strontium titanium ruthenium oxide Sr₄TiRuO₈ (No. 65)
functional: DFT-PBEsol
remark: doubtful: two programs disagree under PBEsol
max. atomic spin moment ms: 1.009 μ_B